Computed values

| crystal | symmetry | system | theory | remark | calculated bandgap energy [eV] |
|---|---|---|---|---|---|
| TeAsCl | P63mc | - | DD-RSH-CAM | - | 1.8 |
| InPbSb2 | R-3m | - | DFT-HSE06 | - | 0.0 |
| Cd2Hg2ZnSe5 | R3m | +2.4% biaxial strain in the (10-10) plane | r2SCAN0 | doubtful: the step to a band edge, which was taken from another method's bands, may not hold here | 1.2 |
| CrAlS3 | Cmc21 | - | DD-r2SCANH | - | 2.2 |